4H-SiC (P63mc), B on Si's site next to S on C's site, 4H polytype, charge 0, spin 1/2, on the hexagonal site of C and the hexagonal site of Si, about Cs symmetry, nucleus: Si with 4 C at 1.88 to 1.89 Å, 3.1 Å from the atom with the most spin, mean of 2 alike by r²SCAN on HSE06 geometries (remark: the cell is far too small for this state; sensitive to the k-mesh) -> local spin population from Voronoi analysis 0.017 electrons
m-HfO<sub>2</sub>, silicon-for-hafnium substitution complexed with a tungsten-for-hafnium substitution, charge -2, spin 1, about C1 symmetry, nucleus: Si with 3 O at 1.67 to 1.70 Å, part of the defect, 3.66 Å from the atom with the most spin by DD-PBE0 on HSE06 geometries (remark: may be spin-contaminated) -> local spin population from Voronoi analysis -0.593 electrons